Computed values

amorphous ternary oxide containing indium and gallium in a mole ratio of 2 to 1, O atom (bonded to 3 In and 1 Ga; 3.14 Å from the defect) at an O vacancy holding one H (charge +1; as H on metal; the missing O was bonded to 2 In and 2 Ga; nearest metals In at 1.9 Å, Ga at 2.0 Å, In at 2.1 Å, Ga at 2.9 Å and Ga at 3.6 Å)
functional: r²SCAN
remark: not checked against measurements; a learned potential made the glass; includes a lasting rearrangement of the glass; without the cell's charged background, about 0.2 eV higher per unit of positive charge; with the core hole its sign may differ
initial-state O 1s core-level binding energy shift relative to the O average in the defect-free film: 0.10 eV
defect-induced initial-state shift in the O 1s binding energy of the same atom: -0.08 eV

2H-MoS2 (space group P63/mmc), Cl on S's site next to O on S's site, 2H polytype, at the measured lattice, charge 0, Cs symmetry, local vibrational mode: the highest of 3, mainly a stretch of Mo-O
functional: RPBE
vibrational frequency in the harmonic approximation: 502 cm-1

Ag at the coincidence interface of Mo(110) with β-Si3N4(0001), substituting on the most compressed Mo site, one solute atom per 1.05 nm², matched at 15:2 surface cells, rotated by 19.5°, Si3N4 strained by 3.6% and 1.5%
functional: r²SCAN
remark: not checked against measurements; an idealized interface, with no sites tried inside the Si3N4
solute segregation energy, referenced to a substitutional site in bulk Mo (negative values favour segregation): 0.07 eV

protolytic elimination of CH$_4$ from Al(CH$_3$)$_3$ + HBr to form Al(CH$_3$)$_2$Br in the gas phase
functional: PW6B95-D3(BJ)//ωB97X-D3(BJ)
remark: the same calculation in ωB97M-V missed its lab check on activation energies
enthalpic barrier at 298 K from infinitely separated reactants along the singlet reaction path: -8.0 kJ mol⁻¹

protolytic elimination of HF from Pt(OH)F$_5$ + H$_2$O to form Pt(OH)$_2$F$_4$ in the gas phase
functional: ωB97X-D3(BJ)
S(TS) − S(reactants) at 298 K and 1 bar, triplet path, step 1 of 2, reactants at infinite separation: -119.5 J/(mol K)
zero-point energy correction to the transition-state enthalpy of step 1 of 2 relative to separated reactants, triplet pathway: -2.4 kJ mol⁻¹

silicon nitride wet-etch step in which aqueous HF with HCl breaks the Si-N bond of the model cluster Si(OH)₃-NHSi(OH)₃, 3 additional explicit water molecules, 1 M preassociated etchant, associative pathway
functional: r2SCAN-D4/SMD//B3LYP-D4
remark: this method missed its lab check; ωB97M-V's Si-N barriers are far below those from measured etch rates
effective activation Gibbs energy at 25 °C (maximum rise above the lowest preceding minimum, reactants included): 10.0 kJ mol⁻¹
log10 of the Eyring rate constant per bond (s⁻¹) at 25 °C and 1 M preassociated etchant: 11.0

amorphous GeSe, reaction Ge-Ge + HCl → Ge-Cl + H-Ge of one molecule with one Ge-Ge bond, at one 2.47 Å bond picked as typical, with the attacked Ge bonded to 2 Se and 2 Ge, and the leaving Ge to 2 Se and 2 Ge at angles of 91°, 102° and 151° to the bond
functional: r2SCAN+rVV10
remark: barely checked against measurements; a learned potential made the glass; probably about 0.2 eV too low, to judge by coupled cluster on molecules; the highest of 2 saddles; a higher saddle may lie on the way
transition-state energy relative to the gas-phase molecule and pristine glass: 1.62 eV
reaction barrier measured from the molecule's most stable state beside the bond: 1.98 eV

wurtzite BeO (space group P63mc), interstitial B, charge +3, no free-carrier scattering, 1e20 defects/cm³, averaged over directions
functional: HSE06 (partly with r2SCAN force constants) + T-matrix and Boltzmann transport
remark: the same calculation in r2SCAN missed its lab check on dopants that give free carriers; the defect's scattering is probably a little low
lattice thermal conductivity suppression (1 − κ$_L$/κ$_L$,0) at room temperature: 59 %
increase in thermal resistivity at room temperature: 3.8 m K/kW

a free-standing (100) film of 6 cation layers cut from polar orthorhombic (Pca21) ZrO2, polar axis c, 1×2 cell, bare, doped with 2 Sm for Zr and 1 O vacancy per 51 Å² cell, dopants in the outermost cation layer
functional: r2SCAN on r2SCAN+rVV10 geometries
remark: not checked against measurements; the doped film is only metastable
E$_{sol}$(Sm), bixbyite Sm$_2$O$_3$ consumed, monoclinic ZrO$_2$ released: 0.115 eV per Sm
change in vacuum-level offset upon doping (face nearer the dopants minus far face): -1.41 eV

a-InGaZnO (In:Ga:Zn = 2:3:1), O atom (bonded to 2 In and 1 Zn; to 2 In, 1 Ga and 1 Zn without the defect; 2.24 Å from the defect) at an O vacancy (charge +2; the missing O was bonded to 2 In and 2 Zn; nearest metals In at 1.8 Å, Zn at 2.0 Å, Zn at 2.3 Å, In at 3.0 Å and Ga at 3.3 Å)
functional: r²SCAN
remark: such values missed their lab check; a learned potential made the glass
¹⁷O NMR quadrupolar coupling parameter C_Q: 5.65 MHz
EFG asymmetry parameter η: 0.24

aqueous cleavage of the B-O bond of B(OH)F-OSi(OH)$_3$ (a cluster model of borosilicate glass) by HF$_2$⁻ with NH$_4$⁺, 3 further explicit waters, etchant at 1 mol/L, its parts already together, associative path
functional: r2SCAN-D4/SMD//B3LYP-D4
remark: this method missed its lab check; the change with temperature is unreliable; rough, as its top isn't a saddle
log10 of the Eyring rate constant per bond (s⁻¹) at 80 °C and 1 M preassociated etchant: 5.6

wurtzite GaN (space group P63mc), Ag on Ga's site, charge -1, spin 1/2, about C3v symmetry, nucleus: Ga with 4 N at 1.88 to 1.96 Å, 3.87 Å from the atom with the most spin, mean of 6 alike
functional: r2SCAN on HSE06 geometries
⁶⁹Ga quadrupolar coupling constant C$_Q$: -17.7 MHz
spin-up minus spin-down electron count in the atom's Voronoi cell: -0.001 electrons

surface reaction SiBr$_2$I$_2$_ads → SiBrI$_2$_ads + Br_ads on C54-type TiSi$_2$(131) terminated by both Si and Ti atoms (axis convention a < b < c)
functional: optB88-vdW//rev-vdW-DF2
remark: the same calculation in rev-vdW-DF2 missed its lab check; it probably has a faster way to split; an earlier saddle may be higher; a reactant or product has no intact minimum
E$_{TS}$ − E(gas-phase reactant): -2.84 eV

aqueous cleavage of the Al-O bond of Al(OH)2(H2O)-OSi(OH)3 (a cluster model of a silicate of Al) by two HF, 3 further explicit waters, etchant at 1 mol/L, its parts already together, a path on which the metal first binds the new group
functional: LC-ωPBE-D3(BJ)/SMD//B3LYP-D4
remark: this method missed its lab check; includes the metal's uptake of water; the metal may hold too few waters; forms with a further bridge, which can be much lower, were left out
complexation free energy at 25 °C (reactant complex minus separated reactants): -36.6 kJ mol⁻¹
Gibbs free energy at 25 °C of intermediate Int1 (after the metal binds a new ligand other than water, before bond cleavage) referenced to the infinitely separated reactants: -68.2 kJ mol⁻¹

iridium (space group Fm-3m, no. 225), Ti_Ir-H_i pair, 108-site supercell, 3.37 Å apart, sharing 3 host neighbours, H beside 6 Ir
functional: PBEsol on rescaled r2SCAN geometries
remark: not checked against measurements
E$_b$ (positive if bound): 0.053 eV

Pd2Al3 (space group P-3m1), D513 structure, in tension along [2-1-10], other stresses relaxed
functional: r²SCAN
interatomic distance of the most elongated Pd-Al neighbor pair at 12.5% strain in tension: 2.765 Å

ScAl (space group Pm-3m, no. 221), antimony diffusion by exchange with a vacancy, on Al's site, paired with a vacancy of Al, rich limits set by the pure elements or spontaneous vacancies, ignoring other compounds
functional: optB86b-vdW on r2SCAN geometries
remark: the same calculation in r2SCAN missed its lab check; the whole cell distorts, so it may depend on the cell's size; an upper bound; diffusion in real samples may be far faster
Sc-rich activation energy for diffusion via equilibrium vacancies: 2.59 eV
Al-rich activation energy for diffusion via equilibrium vacancies: 3.54 eV

reactant complex of the gas-phase protolysis Rh(CH2CHCH2)3 + CH3C(O)OH → Rh(CH2CHCH2)2(CH3C(O)O) + CH3CHCH2, singlet
functional: r2SCAN-D4//ωB97X-D3(BJ)
remark: not checked against measurements
enthalpy at 298 K with respect to the infinitely separated reactants: -29.8 kJ mol⁻¹

low-cristobalite SiO$_2$(101) (single-silanol coverage: 4.9 nm⁻²), band of the bend of OH bonded to Si (the higher in wavenumber of 2 such; one mode per cell) at the reacting site after the step Ru(chd)(CO)3 → Ru(chd)(CO)2* + CO (chd = 1,3-cyclohexadiene), 1.6 nm² cell
functional: r2SCAN+rVV10
remark: the product may have lower forms
contribution of the assigned motion to the band: 76 %

dinickel silicide (space group Pnma, no. 62), platinum-for-silicon substitution
functional: r²SCAN
remark: not checked against measurements
Pt impurity formation energy, referenced to bulk Pt and bulk Si: 1.91 eV

amorphous ternary oxide containing gallium and zinc in a mole ratio of 1 to 2, Ga atom (bonded to 4 O; 3.98 Å from the defect) at an O vacancy (charge 0; the missing O was bonded to 4 Zn; nearest metals Zn at 1.4 Å, Zn at 1.4 Å, Zn at 1.7 Å, Zn at 3.1 Å and Zn at 3.4 Å)
functional: HSE06 on r2SCAN geometries
remark: such values missed their lab check; a learned potential made the glass
NQCC C_Q for Ga-71: -12.3 MHz

clean Cu(100) surface after uptake of 7.9 F atoms/nm², reaction HF(g) → F(surface) + 1/2 H2(g), 1.01 nm² cell
functional: r2SCAN+rVV10
remark: this method missed its lab check
mean reaction energy between zero coverage and this coverage: -0.45 eV

AlN(10-10) surface with one NH$_2$ on every surface Al atom and one H on every surface N atom, etch step *Al + *NH + HF(g) + NH3(g) → *Al-F + *NH-H + NH3(g) (HF splitting its H-F bond over Al and NH, with NH3 as the proton's relay), 0.93 nm² cell
functional: HSE06-D3(BJ)//r2SCAN+rVV10
remark: not checked against measurements; a barrierless path may exist; a higher saddle may lie on the way; other bonds change too; the saddle covers only a later part of the step
activation energy relative to an intermediate: 0.54 eV
transition-state energy relative to the separated reactants: -0.93 eV
largest forward energy span between any two states of the reaction profile, including desorption: 0.95 eV

Al$_2$SbAs (space group P-4m2, no. 115), palladium-for-aluminum substitution, an ordered alloy
functional: DD-RSH-CAM
d$_{NN}$(Pd–As) at q = -2: 2.49 Å
off-center displacement of Pd (charge state -2): 0.13 Å